Simulation summary

Q: What does DFT (LDA) give for TlInSe2 in I4/mcm (at the lattice parameters of InScSe2)?
A: The ⟨d_NN⟩ is 2.849 angstrom and the average Tl-site bond length (4 nearest neighbors) is 2.713 angstrom.

Task: estimate the DFT (LDA) result for LiZnSb (lithium zinc antimonide) in P63mc (under uniaxial strain of +2.4% in the [010] direction, other dimensions fixed).
Answer: ⟨d_NN⟩ 2.689 angstrom, shortest bond length from Sb to its first coordination sphere 2.652 angstrom and d_max from Sb to its first coordination shell 3.259 angstrom

Q: What does DFT-PBEsol give for Nb4TiHf2N7 in Imm2 (shear strain of +3.38% between the [100] and [001] directions)?
A: The ⟨d_NN⟩ is 2.140 angstrom, the shortest bond length from Hf to its first coordination sphere is 2.142 angstrom and the d_max from Hf to its first coordination shell is 2.217 angstrom.

Q: What does DFT-PBEsol give for Fe3MnB4 in Pm (+2% (001) biaxial strain, out-of-plane dimension fixed)?
A: The ⟨d_NN⟩ is 1.982 angstrom, the shortest bond length from Fe to its first coordination sphere is 2.138 angstrom and the d_max from Fe to its first coordination shell is 2.212 angstrom.

Q: What does PBE+D3(BJ) give for Sn2S3Se in P3m1 (+1.5% (0001) biaxial strain, out-of-plane dimension fixed)?
A: The ⟨d_NN⟩ is 2.631 angstrom, the shortest bond length from Se to its first coordination sphere is 2.707 angstrom and the d_max from Se to its first coordination shell is 2.710 angstrom.

Q: What does DFT-PBE give for 3C-aluminium nitride (+1.6% (110) biaxial strain, out-of-plane dimension fixed)?
A: The ⟨d_NN⟩ is 1.921 angstrom, the shortest bond length from N to its first coordination sphere is 1.921 angstrom and the d_max from N to its first coordination shell is 1.932 angstrom.

Q: What does DFT-PBEsol give for B20 RuGe in P213 (under uniaxial strain of -3% in the [110] direction, other dimensions fixed)?
A: The ⟨d_NN⟩ is 2.431 angstrom, the shortest bond length from Ge to its first coordination sphere is 2.421 angstrom and the d_max from Ge to its first coordination shell is 3.005 angstrom.

Task: estimate the PBE+D3(BJ) result for α-beryllium diiodide (under uniaxial strain of +1.6% in the [001] direction, other dimensions fixed) (remark: doubtful: a control may not isolate what it is meant to, or may not be quite as described).
Answer: ⟨d_NN⟩ 2.422 angstrom, shortest bond length from I to its first coordination sphere 2.422 angstrom and d_max from I to its first coordination shell 2.422 angstrom

Q: What does DFT-PBE give for ScAs (scandium monoarsenide) in Fm-3m (at the lattice parameters of ScSb)?
A: The ⟨d_NN⟩ is 2.946 angstrom and the average As-site bond length (6 nearest neighbors) is 2.946 angstrom.

Q: What does DFT-PBEsol give for WC2 in P63/mmc (at the lattice parameters of WB2)?
A: The ⟨d_NN⟩ is 1.939 angstrom and the average C-site bond length (3 nearest neighbors) is 1.863 angstrom.

Task: estimate the DFT-PBEsol result for AgGaOTe in R3m (on the lattice of AgGaOSe).
Answer: ⟨d_NN⟩ 2.344 angstrom and average Te-site bond length (6 nearest neighbors) 2.792 angstrom

Task: estimate the DFT-PBEsol result for FeMgF4 in Cmmm (under uniaxial strain of -2.25% in the [001] direction, other dimensions fixed).
Answer: ⟨d_NN⟩ 1.982 angstrom, shortest bond length from Fe to its first coordination sphere 2.035 angstrom and d_max from Fe to its first coordination shell 2.073 angstrom

Q: What does DFT-PBEsol give for BeCo2Ti in Fm-3m (+2.25% (110) biaxial strain, out-of-plane dimension fixed)?
A: The ⟨d_NN⟩ is 2.404 angstrom, the shortest bond length from Co to its first coordination sphere is 2.403 angstrom and the d_max from Co to its first coordination shell is 2.445 angstrom.

Q: What does DFT-PBEsol give for rocksalt tin monotelluride (at the lattice parameters of BiTe)?
A: The ⟨d_NN⟩ is 3.195 angstrom and the average Sn-site bond length (6 nearest neighbors) is 3.195 angstrom.

Q: What does DFT-PBEsol give for CuAu2Co in C2/m (shear strain of +2.25% between the [100] and [010] directions)?
A: The ⟨d_NN⟩ is 2.653 angstrom, the shortest bond length from Cu to its first coordination sphere is 2.666 angstrom and the d_max from Cu to its first coordination shell is 2.828 angstrom.

Q: What does DFT-PBE give for Pt3Bi2 in P-3m1 (remark: doubtful)?
A: The ⟨d_NN⟩ is 2.776 angstrom and the unit-cell parameter a is 4.515 angstrom.

Q: What does DFT-PBEsol give for Zn2STe in P3m1 (under uniaxial strain of -2.25% in the [1-100] direction, other dimensions fixed)?
A: The ⟨d_NN⟩ is 2.395 angstrom, the shortest bond length from S to its first coordination sphere is 2.291 angstrom and the d_max from S to its first coordination shell is 2.403 angstrom.

Q: What does DFT-PBEsol give for Ni3Co3GeSi2 in Pm (at the lattice parameters of Pd3Ni3GeSi2)?
A: The ⟨d_NN⟩ is 2.356 angstrom and the mean first-shell distance ⟨R⟩ for the Co site is 2.636 angstrom.

Q: What does DFT-PBEsol give for Pd5Ag9 in P3m1 (at the lattice parameters of Ag9In5)?
A: The ⟨d_NN⟩ is 2.764 angstrom and the mean first-shell distance ⟨R⟩ for the Pd site is 2.798 angstrom.

Task: estimate the DFT-PBEsol result for wurtzite SiGe (under uniaxial strain of -2.25% in the [1-100] direction, other dimensions fixed).
Answer: ⟨d_NN⟩ 2.364 angstrom, shortest bond length from Si to its first coordination sphere 2.364 angstrom and d_max from Si to its first coordination shell 2.399 angstrom

Q: What does DFT-PBEsol give for a sheet of NbMoO4 (+2.4% biaxial strain in its plane)?
A: The ⟨d_NN⟩ is 2.050 angstrom, the vertical distance between the top and bottom atoms is 2.342 angstrom, the shortest bond length from Nb to its first coordination sphere is 2.065 angstrom and the d_max from Nb to its first coordination shell is 2.093 angstrom.

Task: estimate the DFT-r2SCAN result for a 2D slab of Sc2Se2Te.
Answer: ⟨d_NN⟩ 2.746 angstrom, vertical distance between the top and bottom atoms 6.434 angstrom, unit-cell parameter a 3.952 angstrom and average Sc-site bond length (6 nearest neighbors) 2.796 angstrom

Q: What does DFT-PBEsol give for AuHf2 in I4/mmm (at the lattice parameters of Hf2Cu)?
A: The ⟨d_NN⟩ is 2.844 angstrom and the average Au-site bond length (12 nearest neighbors) is 2.941 angstrom.

Q: What does DFT-PBE give for a 2D slab of InSbSeTe2 (biaxial in-plane strain ε = -1%)?
A: The ⟨d_NN⟩ is 2.940 angstrom, the vertical distance between the top and bottom atoms is 6.899 angstrom, the shortest bond length from Sb to its first coordination sphere is 2.983 angstrom and the d_max from Sb to its first coordination shell is 3.021 angstrom.

Q: What does DFT (LDA) give for Sc3Y2N5 in R-3m (+1% (0001) biaxial strain, out-of-plane dimension fixed)?
A: The ⟨d_NN⟩ is 2.295 angstrom, the shortest bond length from Y to its first coordination sphere is 2.369 angstrom and the d_max from Y to its first coordination shell is 2.370 angstrom.

Q: What does DFT-PBEsol give for AlIn2P2As in Cm (under uniaxial strain of +2% in the [010] direction, other dimensions fixed)?
A: The ⟨d_NN⟩ is 2.459 angstrom, the shortest bond length from Al to its first coordination sphere is 2.368 angstrom and the d_max from Al to its first coordination shell is 2.462 angstrom.

Task: estimate the DFT-PBEsol result for AuLaO2 in R-3m (remark: doubtful).
Answer: ⟨d_NN⟩ 2.115 angstrom, lattice constant c 17.83 angstrom and average Au-site bond length (2 nearest neighbors) 2.013 angstrom

Q: What does DFT-PBE give for a sheet of MoSSe?
A: The ⟨d_NN⟩ is 2.453 angstrom, the vertical distance between the top and bottom atoms is 3.373 angstrom, the unit-cell parameter a is 3.250 angstrom, the unit-cell edge length b is 5.622 angstrom and the average Mo-site bond length (6 nearest neighbors) is 2.477 angstrom.

Q: What does DFT-PBEsol give for a 2D slab of MoW3Te8?
A: The ⟨d_NN⟩ is 2.710 angstrom, the vertical distance between the top and bottom atoms is 3.622 angstrom, the unit-cell parameter a is 6.991 angstrom and the average Te-site bond length (3 nearest neighbors) is 2.711 angstrom.

Task: estimate the DFT-PBE result for a sheet of Ge2SSe (-1.2% biaxial strain in its plane).
Answer: ⟨d_NN⟩ 2.468 angstrom, vertical distance between the top and bottom atoms 2.510 angstrom, shortest bond length from S to its first coordination sphere 2.403 angstrom and d_max from S to its first coordination shell 2.510 angstrom

Q: What does DFT-r2SCAN give for CdSiO3 (cadmium metasilicate) in Imm2 (at the lattice parameters of ZnSiO3)?
A: The ⟨d_NN⟩ is 1.781 angstrom and the average Cd-site bond length (4 nearest neighbors) is 2.116 angstrom.

Q: What does DFT-PBEsol give for MgCuNi in P3m1 (at the lattice parameters of NiCuIn)?
A: The ⟨d_NN⟩ is 2.536 angstrom and the average Mg-site bond length (12 nearest neighbors) is 2.793 angstrom.